{"compound": "ordered Na₀.₇₅Li₀.₂₅F", "space_group": "Pm3̄m, cubic", "method": "GW (G₀W₀@PBEsol)", "theoretical band-gap energy [eV]": 11.05}
{"compound": "SnSi2Ge3", "space_group": "P3m1", "system": "As substituting for Ge (next to 1 Si and 3 Sn), 1 in 12", "method": "PBE", "energy of substitution [eV]": 0.12}
{"compound": "Ga6P3SbAs2", "space_group": "Pm", "method": "PBEsol", "hole eff. mass (directional harmonic avg.) [m0]": 0.124, "Hill shear modulus [GPa]": 44.74, "Young's modulus (Voigt–Reuss–Hill average) [GPa]": 111.2, "ΔH_mix relative to Ga₂PAs (Pm) and Ga₂PSb (Pm) [meV per atom]": 11.72, "Voigt-Reuss-Hill Poisson ratio ν_VRH": 0.243, "hardness (Vickers, empirical estimate) [GPa]": 6.756}
{"compound": "TaSi₂", "space_group": "I4/mmm, tetragonal", "system": "(001) surface, 8.2 Å thick film", "method": "PBEsol", "vacuum work function [eV]": 4.20, "measured": "TaSi2 (P6222): work function = 4.71 eV (298 K)"}
{"compound": "AlGaNP", "space_group": "Pmm2, orthorhombic", "system": "point defect Zn_Ga, site fraction 1/8", "method": "r2SCAN", "density of states within about 0.4 eV of the Fermi energy [states/eV per atom]": 0.114}
{"compound": "GaCuSiO₄", "space_group": "Cc, monoclinic", "system": "point defect Mn_Cu, site fraction 1/6", "method": "PBE", "remark": "doubtful: the moment doesn't fit the electron count, so bands are partly filled on this k-mesh", "net spin magnetic moment per cell [μB]": 4.786, "maximum local spin moment [μB]": 3.898}
{"compound": "AgCa", "space_group": "Cmcm, orthorhombic", "system": "(100) surface, 4.0 Å thick film", "method": "PBEsol", "mean nearest-neighbour distance [Å]": 2.892, "vertical distance between the film's topmost and bottommost nuclei [Å]": 2.238, "minimum interatomic distance [Å]": 2.761}
{"compound": "PtSnS₂Se₂", "space_group": "P2/m, monoclinic", "system": "two-dimensional structure, 1-layer", "method": "r²SCAN+rVV10", "E_vac − E_VBM [eV]": 6.27}
{"compound": "Pb₃Y", "space_group": "Pm3̄m, cubic", "system": "(111) surface, 8.5 Å thick film", "method": "r2SCAN", "E_surf [J m-2]": 0.40}
{"compound": "ordered GaP₀.₇₅As₀.₂₅", "space_group": "Amm2, orthorhombic", "system": "point defect V_P⁰ (site 2 of 2), 32-atom supercell", "method": "r²SCAN+D3(BJ)", "remark": "doubtful: the moment doesn't fit the electron count, so bands are partly filled on this k-mesh", "net spin magnetic moment per cell [μB]": 0.889, "maximum local spin moment [μB]": 0.075}
{"compound": "ordered HfSTe₀.₅Se₀.₅", "space_group": "Pm, monoclinic", "method": "PBE+D3(BJ)", "ΔH_mix relative to HfSSe (P21/m) and HfSTe (P21/m) [meV per atom]": 4.485}
{"compound": "tavorite FeSO₄F", "space_group": "C2/c, monoclinic", "method": "PBE0", "remark": "not the ground state", "theoretical band-gap energy [eV]": 4.17}
{"compound": "rutile SnO₂", "system": "(001) surface, 4.8 Å thick film", "method": "rigid-ion Morse (force field)", "E_surf [J m-2]": 2.68}
{"compound": "W₂MoHf₃N₆", "space_group": "P6̄2m, hexagonal", "method": "vdW-DF-C09", "density of states within about 0.4 eV of the Fermi energy [states/eV per atom]": 0.378}
{"compound": "InCdScO₄", "space_group": "R3m, rhombohedral", "system": "(112̄0) surface, 8.7 Å thick film", "method": "LDA", "remark": "doubtful: it includes the strain energy of another functional's geometry", "E_surf [J m-2]": 1.23}
{"compound": "bcc In", "system": "(001) surface, 9.3 Å thick film", "method": "r²SCAN+D4", "remark": "doubtful: the k-mesh, or the interpolation on it, may be too coarse", "density of states within about 0.2 eV of the Fermi energy [states/eV per atom]": 0.406}